DFT results

compound; case; theory; result
first transition state in the aqueous cleavage of the Si-N bond of Si(OPO(OH)2)(OH)2-NHSiH3 (a cluster model of nitride in phosphoric acid) by two HF; "3 further explicit waters, etchant at 1 mol/L, its parts already together, associative path; at this point: Si-F forms"; B3LYP-D4/C-PCM; "Si-N distance (bond to the leaving group) 1.703 Å; magnitude of the imaginary frequency 140 cm-1; Si-F distance (forming bond) 2.118 Å; angle between the forming bond and the bond to the leaving group 84 degrees"
first intermediate in the aqueous cleavage of the Si-N bond of Si(NH2)2-NH in the ring Si(NH2)2NH(SiH2NH)3 (a cluster model of silicon nitride) by H3PO4; "3 further explicit waters, etchant at 1 mol/L, associative path; at this point: adduct"; B3LYP-D4/C-PCM; "Si-N distance (bond to the leaving group) 1.783 Å; Si-O distance (new bond) 1.804 Å; angle between the new bond and the bond to the leaving group 94 degrees"